Relaxed structures from a DFT study of the aqueous oxidation of the Ge-Ge bond of GeH2-Ge on an edge of a ten-atom cage cut from germanium and capped with H, as on a (100) face (a cluster model of germanium) by H2O2; 3 further explicit waters, one-step oxidation

They can include metastable forms and fragments. Learned potentials proposed many of the starting structures.

The reactants' complex (10 Ge, 24 H and 5 O atoms, singlet), relaxed in B3LYP-D4 in a continuum of water:
39
pbc="F F F"
Ge -3.153 -0.697 -2.128
Ge -1.147 -1.555 -1.029
Ge -1.538 -1.546 1.379
Ge -1.91 0.74 2.15
Ge -3.91 1.597 1.041
Ge -3.578 1.589 -1.379
Ge -1.666 3.007 -1.927
Ge 0.343 2.151 -0.83
Ge 0.723 -0.115 -1.651
Ge -0.032 2.194 1.581
O 5.075 0.023 0.902
O 3.851 0.784 0.796
O 4.575 -2.041 -0.77
O 2.286 -0.923 2.15
O 2.276 -3.091 0.411
H -2.975 -0.73 -3.667
H -4.372 -1.597 -1.801
H -0.862 -3.007 -1.502
H -0.364 -2.207 2.141
H -2.797 -2.396 1.693
H -2.125 0.744 3.689
H -4.217 3.036 1.528
H -5.14 0.731 1.414
H -4.851 2.137 -2.081
H -1.46 3.049 -3.462
H -1.946 4.463 -1.477
H 1.557 3.05 -1.191
H 2.066 -0.683 -1.148
H 0.815 -0.072 -3.199
H 1.242 1.787 2.358
H -0.367 3.644 2.015
H 4.93 -0.718 0.248
H 3.21 0.225 1.318
H 3.759 -2.452 -0.402
H 4.311 -1.713 -1.643
H 1.375 -0.617 2.276
H 2.213 -1.715 1.57
H 2.307 -3.982 0.793
H 1.496 -3.09 -0.168

The products' complex (10 Ge, 24 H and 5 O atoms, singlet), relaxed in B3LYP-D4 in a continuum of water:
39
pbc="F F F"
Ge 3.513 2.181 -0.222
Ge 3.824 -0.148 0.442
Ge 3.141 -0.349 2.772
Ge 0.747 0.08 2.923
Ge 0.179 2.281 2.032
Ge 1.138 2.743 -0.163
Ge 0.057 1.444 -1.917
Ge 0.213 -0.932 -1.382
Ge 2.525 -1.646 -0.983
Ge -0.418 -1.733 1.782
O -0.881 -1.235 0.075
O -3.934 -1.803 -3.005
O -2.841 -2.991 -0.719
O -2.952 0.51 0.292
O -4.128 0.867 -2.144
H 4.064 2.423 -1.649
H 4.316 3.097 0.735
H 5.319 -0.54 0.299
H 3.451 -1.762 3.325
H 3.925 0.666 3.638
H 0.289 0.014 4.403
H 0.705 3.336 3.039
H -1.36 2.454 1.989
H 0.948 4.254 -0.461
H 0.819 1.658 -3.248
H -1.406 1.878 -2.149
H -0.45 -1.824 -2.463
H 2.551 -3.092 -0.434
H 3.165 -1.687 -2.393
H 0.437 -3.01 1.623
H -1.791 -2.086 2.392
H -2.18 -0.104 0.193
H -3.561 -2.237 -2.205
H -3.488 -2.995 0.002
H -2.14 -2.36 -0.423
H -3.684 0.788 -1.262
H -2.577 1.312 0.686
H -4.015 -0.858 -2.747
H -3.519 1.407 -2.672

A reactant or product on its own (10 Ge, 16 H and 1 O atoms, singlet), relaxed in B3LYP-D4 in a continuum of water:
27
pbc="F F F"
O -1.274 1.917 -1.617
Ge -2.665 0.826 -1.208
Ge -1.901 -1.445 -0.737
Ge 0.158 -1.986 -1.935
Ge 2.142 -0.887 -1.032
Ge 2.114 1.496 -1.536
Ge 0.107 2.508 -0.582
Ge -0.186 2.018 1.803
Ge 0.214 -0.31 2.419
Ge -1.621 -1.726 1.668
Ge 2.267 -1.138 1.392
H -3.405 1.466 -0.007
H -3.554 0.915 -2.47
H -3.021 -2.395 -1.241
H -0.003 -1.623 -3.432
H 0.357 -3.522 -1.871
H 3.392 -1.534 -1.688
H 3.365 2.18 -0.932
H 2.142 1.747 -3.063
H 0.073 4.045 -0.806
H -1.591 2.469 2.27
H 0.839 2.92 2.537
H 0.334 -0.385 3.965
H -2.938 -1.359 2.394
H -1.312 -3.207 2.002
H 2.47 -2.625 1.774
H 3.497 -0.364 1.93
